Within PET-OMAD-S (machine-learned potential), fcc La (Fm-3m, cubic) is found to have a longitudinal speed of sound in a polycrystal of 2.094 km/s, a transverse speed of sound in a polycrystal of 0.486 km/s and an elastic Debye temperature of 51.12 K. Experiment gives it a Debye temperature of 132 K (fcc). Experiment gives La (hexagonal, P63/mmc) a longitudinal speed of sound of 2770 m/s (293 K). Experiment gives La (α, P63/mmc) a transverse speed of sound of 1540 m/s.
As5Ga4In2P (Pmm2, orthorhombic) was studied in PBEsol, where its volume equals 23.9 Å³/atom.
Within r2SCAN+SOC, PbTi2 (P6_3/mmc, hexagonal) (remark: doubtful: the average over energy may be far from the value at the Fermi level itself, and can even change the other way) is found to have a density of states within about 0.2 eV of the Fermi level of 0.635 states/eV per atom.
Within HSE06, MgZr (P-3m1, trigonal) (remark: doubtful) is found to have a mean Fermi velocity of 3.704 10⁵ m/s.
Within rev-vdW-DF2+U, Gd2In2SSe5 (Cm, monoclinic) is found to have a largest spin moment on one atom of 6.873 μB.
Within r2SCAN, Al4AsInSb4 (R3m, rhombohedral) (+1.5% [11-20] uniaxial strain) is found to have a theoretical band gap of 0.23 eV.
Al3BP4 (R3m, rhombohedral) was studied in r2SCAN, where its lowest optical phonon at the zone centre (negative if imaginary) equals 89.40 cm⁻¹.
Within PBEsol+DMFT, Mn4GaAl (Cmmm) (-3.6% biaxial strain in the (001) plane) is found to have a largest lasting moment of a d shell in the paramagnet of 0.358 μB, a largest instantaneous moment of a d shell of 1.977 μB and a mass enhancement of the quasiparticles of 1.467.